A Zr_Ga center in wurtzite gallium nitride (q = +1) was studied in HSE06 (remark: from a small supercell, whose images affect the defect strongly), where its distance from Zr to N (the 3 nearest N) equals 2.04 Å, its stretching force constant between Zr and N (the 3 nearest N) equals 14.1 eV/Å², its distance from Zr to N (the 4th nearest N) equals 2.06 Å and its stretching force constant between Zr and N (the 4th nearest N) equals 12.5 eV/Å².